Calculated properties

We ran DFT (r2SCAN) on an In atom (bonded to 5 O; 3.94 Å from the defect) at an O vacancy holding two H (charge 0; as two H on metals; the missing O was bonded to 2 In and 2 Zn; nearest metals Zn at 1.8 Å, Zn at 2.0 Å, In at 2.2 Å, Ga at 3.4 Å and Ga at 3.5 Å) in amorphous InGaZnO4 (cooled at 270 K/ps) (remark: not checked against measurements; a learned potential made the glass; includes a lasting rearrangement of the glass; with the core hole its sign may differ) and found that its initial-state In 1s core-level binding energy shift relative to the In average in the defect-free film is -0.02 eV and its change in the atom's initial-state In 1s binding energy on introducing the defect is -0.43 eV.